Computed values

1. CuIn4 (110) surface [Ccce], 5.5 Å film: PET-OMAD-S (machine-learned potential) surface energy 0.47 J/m^2
2. magnesium oxide [Fm-3m], nitrogen atom occupying an oxygen lattice site, 1 in 16: r2SCAN+D4 ΔE_sub 6.40 eV
3. zirconium nitride chloride, selenium atom occupying a chlorine lattice site in a sheet, 1 in 8: PBE (remark: doubtful) work function 6.55 eV
4. Au3In (100) surface [Pmmn], 4.7 Å film: PBE (remark: doubtful: it includes the strain energy of another functional's geometry) surface energy 0.44 J/m^2
5. C2Hf3N (001) surface [I4/mmm], 13.7 Å film: PBEsol N(E) within ~0.2 eV of E_F 0.163 states/eV per atom
6. NiSi4Ti (11-20) surface [R-3m], 5.5 Å film: PBE mean NN distance 2.351 Å, slab thickness d between the centres of the outermost atoms 3.821 Å, smallest interatomic separation 2.281 Å
7. theta-alumina (100) surface, 5.8 Å film: PBEsol computed electronic band gap 4.08 eV [measured: bulk Al2O3 (θ, C2/m): band gap 7.4 eV]
8. ZnSe, (110) film, about 8 Å thick: RPBE computed smallest direct gap 2.157 eV